{"formula": "Mg7S3Se2Te2", "sg": "Imm2", "xc": "GGA-PBE", "m_h* (harmonic average over directions) [m_0]": 0.606}
{"formula": "Al5PAs4", "sg": "Cm", "xc": "GGA-PBEsol", "m_h* (harmonic average over directions) [m_0]": 0.257}
{"formula": "Mo4 S4 Se1 Te3", "sg": "Cm", "case": "+0.8% biaxial strain in the (100) plane", "xc": "PBE+D3(BJ)", "remark": "doubtful: the gap is so narrow that the bands may be inverted", "m_h* (harmonic average over directions) [m_0]": 1.473}
{"formula": "Na1 Sb1 Te2", "sg": "R3̄m", "case": "+1.2% uniaxial strain along [0001]", "xc": "LDA", "m_h* (harmonic average over directions) [m_0]": 0.473, "strain energy [meV/atom]": 0.384, "longitudinal stress in uniaxial tension (+) or compression (−) [GPa]": 0.392}
{"formula": "Mg2 S4 Se1 Zn3", "sg": "R3m", "xc": "GGA-PBEsol", "m_h* (harmonic average over directions) [m_0]": 0.613}
{"formula": "potassium scandium silver oxide KSc₂AgO₄", "sg": "C2/m", "xc": "GGA-PBEsol", "remark": "doubtful", "m_h* (harmonic average over directions) [m_0]": 1.245}
{"formula": "scandium aluminum gallium nitride Sc₄AlGaN₆", "sg": "C2", "case": "on the lattice of Sc4AlInN6", "xc": "LDA", "m_h* (harmonic average over directions) [m_0]": 0.460}
{"formula": "scandium yttrium aluminum nitride ScYAlN₃", "sg": "I4mm", "xc": "LDA", "m_h* (harmonic average over directions) [m_0]": 0.389}
{"formula": "S5 Se2 Zn7", "sg": "I4̄m2", "case": "+2.25% shear strain between [001] and [100]", "xc": "GGA-PBEsol", "m_h* (harmonic average over directions) [m_0]": 0.344, "strain energy [meV/atom]": 1.440, "shearing stress [GPa]": 1.016}
{"formula": "gold lead sulfide Au₂PbS₃", "sg": "Cc", "xc": "GGA-PBE", "m_h* (harmonic average over directions) [m_0]": 0.386}
{"formula": "Al4As3Sb", "sg": "Amm2", "xc": "vdW-DF-C09", "m_h* (harmonic average over directions) [m_0]": 0.228}
{"formula": "beta-NaHSO₄", "xc": "r²SCAN", "remark": "doubtful", "m_h* (harmonic average over directions) [m_0]": 8.252}
{"formula": "O6 Sr2 Te1 Zn1", "sg": "C2/m", "case": "+1.5% biaxial strain in the (001) plane, other dimensions held", "xc": "GGA-PBEsol", "remark": "doubtful", "m_h* (harmonic average over directions) [m_0]": 1.820}
{"formula": "scandium gallium aluminum nitride ScGaAl₂N₄", "sg": "P4̄2m", "case": "+2.25% shear strain between [001] and [100]", "xc": "GGA-PBEsol", "remark": "doubtful", "m_h* (harmonic average over directions) [m_0]": 2.232}
{"formula": "sodium lithium sulfide Na₂LiS₃", "sg": "Amm2", "xc": "GGA-PBEsol", "m_h* (harmonic average over directions) [m_0]": 0.871}
{"formula": "tantalum niobium oxide TaNbO₅", "sg": "Pmn2₁", "xc": "MS2", "m_h* (harmonic average over directions) [m_0]": 2.268}
{"formula": "scandium indium nitride Sc₄InN₅", "sg": "C2/m", "case": "-1.5% uniaxial strain along [010]", "xc": "r²SCAN", "m_h* (harmonic average over directions) [m_0]": 0.540}
{"formula": "cadmium zinc tungsten oxide CdZnW₂O₈", "sg": "P2", "case": "+1.2% uniaxial strain along [100]", "xc": "GGA-PBEsol", "remark": "doubtful", "m_h* (harmonic average over directions) [m_0]": 1.066}
{"formula": "Ge1 Si1", "sg": "P3m1", "xc": "GGA-PBE", "m_h* (harmonic average over directions) [m_0]": 0.107}
{"formula": "intermetallic Ti₂PtNiSn₂", "sg": "R3m", "xc": "GGA-PBE", "m_h* (harmonic average over directions) [m_0]": 0.916}
{"formula": "nickel oxide NiO", "sg": "R3̄m", "experimental value": "NiO (rocksalt, Fm-3m): hole mass 6 m_e", "xc": "GGA-PBEsol", "remark": "doubtful", "m_h* (harmonic average over directions) [m_0]": 0.904}
{"formula": "sodium gold fluoride NaAuF₄", "sg": "I4/mcm", "xc": "PBE+D3(BJ)", "remark": "doubtful", "m_h* (harmonic average over directions) [m_0]": 2.456}
{"formula": "lithium zirconium fluoride Li₂ZrF₆", "sg": "P3̄1m", "case": "-0.5% biaxial strain in the (0001) plane", "xc": "LDA", "remark": "doubtful", "m_h* (harmonic average over directions) [m_0]": 3.889}
{"formula": "magnesium titanium oxide MgTiO₃", "sg": "P4mm", "xc": "r²SCAN", "remark": "doubtful", "m_h* (harmonic average over directions) [m_0]": 1.386}
{"formula": "ScAlN2", "sg": "P3m1", "xc": "r²SCAN", "remark": "doubtful", "m_h* (harmonic average over directions) [m_0]": 7.598}
{"formula": "Ge1 O6 Si2", "sg": "C222", "case": "-2% biaxial strain in the (001) plane", "xc": "PBE+D3(BJ)", "remark": "doubtful", "m_h* (harmonic average over directions) [m_0]": 2.350}
{"formula": "Ca1 Cl2 Cs2 H2", "sg": "P4/mmm", "xc": "PBE+D3(BJ)", "m_h* (harmonic average over directions) [m_0]": 3.317}
{"formula": "N2 Si1 Zn1", "sg": "R3̄m", "case": "+1.8% shear strain between [0001] and [11-20]", "xc": "GLLB-SC", "remark": "doubtful", "m_h* (harmonic average over directions) [m_0]": 0.769}
{"formula": "NbMo2ReS8", "case": "sheet", "xc": "GFN1-xTB (tight binding)", "m_h* (harmonic average over directions) [m_0]": 2.078}
{"formula": "Ge1 Si2", "sg": "Cm", "case": "at 2 GPa", "xc": "GGA-PBE", "m_h* (harmonic average over directions) [m_0]": 0.197}
{"formula": "lutetium yttrium aluminum oxide LuYAl₂O₆", "sg": "R32", "case": "at 6 GPa", "xc": "GGA-PBE", "m_h* (harmonic average over directions) [m_0]": 0.918}
{"formula": "Ge1 S3 Se1 Sn1", "sg": "P1", "case": "-1.5% biaxial strain in the (001) plane", "xc": "rSCAN", "remark": "doubtful", "m_h* (harmonic average over directions) [m_0]": 0.962}